r2SCAN+rVV10 predicts that hydroxylated anatase-phase TiO2(001), 4.7 terminal OH per nm², after adsorbing 3.1 HCl per nm² (1.28 nm^2 surface supercell) has a highest occupied level of the slab (relative to vacuum) of -7.60 eV and a lowest unoccupied level of the slab (relative to vacuum) of -5.32 eV.
ωB97X-D3(BJ) gives the reactant complex of the gas-phase protolysis Si(CH3)3(N(CH3)2) + HCOOH → Si(CH3)2(N(CH3)2)(OCHO) + CH4 (spin multiplicity 1) a Si-C distance (bond that the reaction breaks) of 1.87 Å, a Si-C Mayer bond order (bond that the reaction breaks) of 1.16, a H-O distance (bond that the reaction breaks) of 1.03 Å, a H-O Mayer bond order (bond that the reaction breaks) of 0.85, a Si-O distance (bond that the reaction forms) of 3.55 Å and a Si-O Mayer bond order (bond that the reaction forms) of 0.00.
ωB97M-V//ωB97X-D3(BJ) gives the gas-phase dissociation nPrCOOH⁺ (rearranged) → CH2C(O)OH⁺ (rearranged) + C2H5 (parent molecule: butyric acid) (remark: not checked against measurements) a dissociation energy at 0 K of 2.44 eV.
rev-vdW-DF2 gives N2O/NiAl(110), clean surface (coverage 1.08 × 10¹⁴ cm⁻², molecular state) (remark: the same calculation in r2SCAN+rVV10 missed its lab check; at best metastable, as a reacted form is lower in r2SCAN+rVV10) an adsorption energy (negative if bound) of -1.26 eV.
transition-state theory on RPBE//r2SCAN+rVV10 gives the reaction C2H2(g) → C2H2* (addition to dangling bonds; one C atom bonds to each site) at two top atoms that surface each other across a trough (bare Si and bare Si) on Si(110) surface with all other surface sites capped by H (periodic surface cell, 1.25 nm²) (remark: r2SCAN+rVV10 missed its lab check on barriers) a log10 of the rate of crossing the barrier in s⁻¹ (from the gas at 1 Torr, per free site, 400 °C) of 2.3, a log10 of the rate of crossing the barrier in s⁻¹ (from the gas at 1 Torr, per free site, 600 °C) of 2.8, a log10 of the rate of crossing the barrier in s⁻¹ (from the gas at 1 Torr, per free site, 800 °C) of 3.2 and a log10 of the rate of crossing the barrier in s⁻¹ (from the gas at 1 Torr, per free site, 1000 °C) of 3.5.
RPA+rSE@PBEsol//r2SCAN+rVV10 predicts that MoO2Cl2/a-HfO2 with 6.7 surface OH groups per nm² (coverage 0.84 × 10¹⁴ cm⁻², molecular state) (remark: not checked against measurements; one small patch, and a learned potential made the glass) has an adsorption energy (negative if bound) of -2.16 eV.
RPBE gives interstitial N at the metastable form of the coincidence interface of RuAl(110) with O-terminated α-quartz SiO2(0001) (solute coverage 1 atom per 1.26 nm², 10:6 coincidence cell, 0° rotation, SiO2 strained 1.1% and -1%) (remark: not checked against measurements; an idealized interface, with no sites tried inside the SiO2; the partner has distorted; the clean interface may be only metastable; the host has moments that may be an artifact; the interface was relaxed in a higher electronic state) a segregation energy from an interstitial site in bulk RuAl (negative if bound) (most stable site) of -1.78 eV.
RPBE ΔSCF on r2SCAN+rVV10 geometries gives a C atom (in CH3In; bonded to 3 H and In) of reacted InMe3 (split into CH3In (on Cu) and 2 × CH3 (on Cu)) on bare Cu(111) surface (areal coverage of 1.14 per square nanometer) (remark: not checked against measurements; other products may be lower; the hole is probably overscreened in this small cell; a charge-transfer final state, so the main line may lie higher) a core-level C 1s binding-energy shift (relative to C bonded to 3 H and In in gaseous InMe3, after adding the adsorbate-free surface's work function) of -0.71 eV.
RPBE on r2SCAN geometries predicts that a Ru_Si center in NiSi (Pnma) (Δμi ≤ 0 and vacancy E_f ≥ 0 as the only bounds on the rich limits, no limits from other compounds) (remark: not checked against measurements) has a solution energy (Ni-rich, Ru from bulk Ru) of 1.38 eV and a solution energy (Si-rich, Ru from bulk Ru) of 2.31 eV.
r2SCAN + T-matrix and Boltzmann transport gives a P_O center in ZnO (charge state q = 0, spin S = 1/2, defect density 1×10²⁰ cm⁻³) (remark: this method missed its lab check; leaves out scattering by the defect's spin or reorientation; the change in the bonds probably reaches beyond the atoms calculated; the longest shear waves are probably too slow) a mean phonon-defect scattering rate from the force-constant change alone (0.5 THz) of 0.30 ns⁻¹ and a mean phonon-defect scattering rate from the force-constant change alone (1 THz) of 3.8 ns⁻¹.
r2SCAN+rVV10 predicts that wurtzite-type Al0.67Sc0.33N containing 8.33 at.% substitutional phosphorus on an anion basis (σ = 0, monodomain, single SQS configuration, Al32Sc16P4N44) (remark: this method missed its lab check) has a piezoelectric constant d33 of 12.1 pm/V, a piezoelectric constant d31 of -4.6 pm/V, a piezoelectric constant d15 of -2.5 pm/V and a piezoelectric constant d33,f of a clamped film (along c) of 7.80 pm/V.
transition-state theory on r2SCAN+rVV10 predicts that one H2 molecule in vitreous Ga2O3 (at the migration bottleneck of one glass model, inside a ring with 5 Ga and 5 O members, centred 1.68 Å from the nearest atom before gas insertion, tightest contact 1.93 Å from guest H to host O) (remark: not checked against measurements; a learned potential made the glass; bonds of the glass change; for the intact gas, which may also react with the glass; uncertain by an order of magnitude or more; a real film may be far more permeable) has a log10 of the permeability in mol/(m s Pa) (that cell's, dilute gas, 25 °C) of -51.3, a log10 of the permeability in mol/(m s Pa) (that cell's, dilute gas, 200 °C) of -37.3 and a log10 of the permeability in mol/(m s Pa) (that cell's, dilute gas, 400 °C) of -30.3.
PBE0-D3(BJ) gives the gas-phase reaction Hf(nPr)4 → Hf(nPr)3 + nPr a Hf-C distance to the leaving ligand in the reactant of 2.210 Å, a total Wiberg-Mayer bond order to the leaving ligand of 0.86, a relaxed force constant of the bond that breaks of 183 N/m, a Bader charge on the leaving ligand in the reactant of -0.56 e and an electronic dissociation energy to unrelaxed fragments of 365 kJ/mol.
DFT-r2SCAN predicts that Ir (Fm-3m) (in shear on (001) along [110], other stresses relaxed) (remark: past the first instability in r2SCAN) has a strain energy (at 10.5% shear strain) of 127.3 meV/atom, a strain energy (at 14% shear strain) of 216.0 meV/atom, a strain energy (at 17.5% shear strain) of 315.8 meV/atom and a strain energy (at 21% shear strain) of 417.4 meV/atom.
DFT-HSE06 predicts that C on Si's site next to C on Si's site in β-Si3N4 (P63/m) (charge +1, spin 1/2, about Cs symmetry, nucleus: N with 3 Si at 1.73 to 1.74 Å, 2.79 Å from the atom with the most spin, mean of 2 alike) has an isotropic ¹⁴N hyperfine coupling a of 4.37 MHz, an axial ¹⁴N hyperfine coupling b (A∥ = a + 2b) of 2.73 MHz, a quadrupole coupling eQVzz/h of ¹⁴N of -2.03 MHz, a field-gradient asymmetry η of 0.22, a net spin on the atom (in its Voronoi cell) of 0.045 electrons and a net s spin on the atom (in its PAW sphere) of 0.002 electrons.
PBEsol ΔSCF on r2SCAN+rVV10 geometries gives an N atom (bonded to 3 C, and to Mo of the surface) of intact adsorbed NMe3 on O-covered Mo(110) (0.50 ML, threefold sites, 2×1) (areal coverage of 0.89 per square nanometer) (remark: its lab check passed, but had no case like this) a core-level N 1s binding energy (from the Fermi level, calibrated to one measured line) of 399.78 eV.